Calculated properties

At the DFT-HSE06 level, LaPd3B (Pm-3m) (remark: doubtful: the cell is unstable against strain in DFT) shows an elastic tensor component C11 of 160.4 GPa, an elastic tensor component C12 of 120.5 GPa and an elastic tensor component C44 of -52.61 GPa.
According to EAM (force field), Al₃Co₄Ta (I4/mmm) has an elastic tensor component C11 of 149.8 GPa, an elastic tensor component C12 of 20.51 GPa, an elastic tensor component C13 of 99.48 GPa, an elastic tensor component C33 of 151.5 GPa and an elastic tensor component C44 of 49.10 GPa.
At the HISS level, Au₇Nb (Fm-3m) (remark: doubtful: the cells may be in different spin or electronic states, so their differences needn't come from the stated change) shows an elastic tensor component C11 of 166.1 GPa, an elastic tensor component C12 of 166.8 GPa and an elastic tensor component C44 of -56.50 GPa.
According to DFT-PBEsol, ZnNb₅ (P4/mmm) (remark: doubtful: the cell is unstable against strain in DFT) has an elastic tensor component C11 of 265.8 GPa, an elastic tensor component C12 of 153.0 GPa, an elastic tensor component C13 of 114.1 GPa, an elastic tensor component C33 of 259.9 GPa and an elastic tensor component C44 of 47.76 GPa.
At the PET-OMat-S (machine-learned potential) level, In2AsSb2P5 (I-4m2) (remark: doubtful: it relaxed to a cell whose proportions differ from the given one's by over 8%) shows an elastic tensor component C11 of 56.74 GPa, an elastic tensor component C12 of 92.92 GPa, an elastic tensor component C13 of 32.10 GPa, an elastic tensor component C33 of 29.26 GPa and an elastic tensor component C44 of -41.49 GPa.
According to rigid-ion Morse (force field), ZrCaO₃ (R-3c) has an elastic tensor component C11 of 336.4 GPa, an elastic tensor component C12 of 156.0 GPa, an elastic tensor component C13 of 123.4 GPa, an elastic tensor component C33 of 234.6 GPa and an elastic tensor component C44 of -185.9 GPa.
At the PET-OMAD-S (machine-learned potential) level, InLiC (P6₃/mmc) (remark: doubtful: the cell is unstable against strain in DFT) shows an elastic tensor component C11 of 151.3 GPa, an elastic tensor component C12 of 166.1 GPa, an elastic tensor component C13 of 19.93 GPa, an elastic tensor component C33 of 33.61 GPa and an elastic tensor component C44 of 16.34 GPa.
At the DFT-PBEsol level, NiPt (P2₁3) (remark: doubtful: the cell is unstable against strain in DFT) shows an elastic tensor component C11 of 166.3 GPa, an elastic tensor component C12 of 276.0 GPa and an elastic tensor component C44 of -8.46 GPa.
According to MACE-MPA-0 (machine-learned potential), GaAu₃Sr (I4mm) has an elastic tensor component C11 of 85.59 GPa, an elastic tensor component C12 of 37.35 GPa, an elastic tensor component C13 of 64.49 GPa, an elastic tensor component C33 of 86.47 GPa and an elastic tensor component C44 of -21.31 GPa.
According to DFT-PBEsol, AlIrZrBa (F-43m) (remark: doubtful: the cell is unstable against strain in DFT) has an elastic tensor component C11 of 142.5 GPa, an elastic tensor component C12 of 88.95 GPa and an elastic tensor component C44 of -5.49 GPa.
According to DFT-r2SCAN, TiVSi (P4/nmm) (remark: doubtful: the cell is unstable against strain in DFT) has an elastic tensor component C11 of 191.3 GPa, an elastic tensor component C12 of 205.4 GPa, an elastic tensor component C13 of 88.73 GPa, an elastic tensor component C33 of 370.9 GPa and an elastic tensor component C44 of 103.7 GPa.
According to MACE-MPA-0 (machine-learned potential), CoNi₂Si (F-43m) has an elastic tensor component C11 of 222.3 GPa, an elastic tensor component C12 of 228.4 GPa and an elastic tensor component C44 of 117.7 GPa.
At the SevenNet-0 (machine-learned potential) level, AlAg₂Ti (Fm-3m) (on the lattice of TiCu2Al) shows an elastic tensor component C11 of 226.4 GPa, an elastic tensor component C12 of 266.1 GPa and an elastic tensor component C44 of 55.49 GPa.
At the DFT-PBEsol level, MoNi (Pm-3m) (remark: doubtful: the cell is unstable against strain in DFT) shows an elastic tensor component C11 of 120.9 GPa, an elastic tensor component C12 of 324.5 GPa and an elastic tensor component C44 of 89.95 GPa.
According to PET-OMat-S (machine-learned potential), AlCu₉NiIr (P3m1) has an elastic tensor component C11 of 261.3 GPa, an elastic tensor component C12 of 120.1 GPa, an elastic tensor component C13 of 84.80 GPa, an elastic tensor component C33 of 300.4 GPa and an elastic tensor component C44 of 32.03 GPa.
According to SevenNet-l3i5 (machine-learned potential), MoCu₂O₄ (Fd-3m) has an elastic tensor component C11 of 86.25 GPa, an elastic tensor component C12 of 138.0 GPa and an elastic tensor component C44 of -9.68 GPa.
At the DFT-r2SCAN level, Li₂IrMg (I4/mmm) shows an elastic tensor component C11 of 75.94 GPa, an elastic tensor component C12 of 104.1 GPa, an elastic tensor component C13 of 51.60 GPa, an elastic tensor component C33 of 62.96 GPa and an elastic tensor component C44 of 36.57 GPa.
At the PET-OMat-S (machine-learned potential) level, RuTiO₃ (R3c) shows an elastic tensor component C11 of 170.7 GPa, an elastic tensor component C12 of 260.1 GPa, an elastic tensor component C13 of 218.8 GPa, an elastic tensor component C33 of 309.8 GPa and an elastic tensor component C44 of 112.9 GPa.
According to DFT-r2SCAN, Hf3SiO8 (I-42m) (remark: doubtful: the cell is unstable against strain in DFT) has an elastic tensor component C11 of 363.8 GPa, an elastic tensor component C12 of 266.6 GPa, an elastic tensor component C13 of 137.1 GPa, an elastic tensor component C33 of 368.4 GPa and an elastic tensor component C44 of -7.86 GPa.
At the PET-OMat-S (machine-learned potential) level, CuAuTa (P4/nmm) shows an elastic tensor component C11 of 232.3 GPa, an elastic tensor component C12 of 133.1 GPa, an elastic tensor component C13 of 125.8 GPa, an elastic tensor component C33 of 187.2 GPa and an elastic tensor component C44 of 38.89 GPa.
According to PET-OMat-S (machine-learned potential), Pb4Zn2Se5Te (P-3m1) has an elastic tensor component C11 of 43.98 GPa, an elastic tensor component C12 of 58.27 GPa, an elastic tensor component C13 of 37.79 GPa, an elastic tensor component C33 of 78.90 GPa and an elastic tensor component C44 of 11.71 GPa.
At the DFT-r2SCAN level, LaP₂ (Fm-3m) (remark: doubtful: the cell is unstable against strain in DFT) shows an elastic tensor component C11 of -27.72 GPa, an elastic tensor component C12 of 98.77 GPa and an elastic tensor component C44 of 20.39 GPa.
According to DFT-HSE06, YN₂ (Fm-3m) (remark: doubtful: the cell is unstable against strain in DFT) has an elastic tensor component C11 of -210.2 GPa, an elastic tensor component C12 of 305.8 GPa and an elastic tensor component C44 of 46.64 GPa.
According to DFT-PBEsol, Pt₆Zr₂B (Fm-3m) (remark: doubtful: the cell is unstable against strain in DFT) has an elastic tensor component C11 of 278.4 GPa, an elastic tensor component C12 of 214.8 GPa and an elastic tensor component C44 of -261.7 GPa.